Calculated properties

With GGA-PBEsol, we obtain for vanadium monohydride (Cccm) (on the lattice of TaH) a room-temperature resistivity of 42.7 μΩ·cm.
With GGA-PBEsol, we obtain for Zn3GaAl (P6_3mc) a room-temperature resistivity of 8.0 μΩ·cm.
Calculations on Ta2CoAl3 (R-3m) with GGA-PBEsol yield a room-temperature resistivity of 36.9 μΩ·cm.
With r²SCAN, we obtain for SrRuNiSi2 (I-4m2) a room-temperature resistivity of 20.8 μΩ·cm.
With GGA-PBEsol, we obtain for NiCo2Sn2 (P3m1) a room-temperature resistivity of 17.6 μΩ·cm.
With r²SCAN, we obtain for CaScZnGa (F-43m) a room-temperature resistivity of 24.2 μΩ·cm.
With GGA-PBEsol, we obtain for ordered Zr2Se0.5S0.5 (P-6m2) a room-temperature resistivity of 85.1 μΩ·cm.
Calculations on Rh2IrAl3 (P4/mmm) with GGA-PBEsol yield a room-temperature resistivity of 5.0 μΩ·cm.